Q: What does r²SCAN+rVV10 give for Ba2MnTeO6 in Fm-3m (biaxial ε_∥ = +0.75%, (001) plane) (remark: not the ground state)?
A: The net moment is 0.50 μB/atom.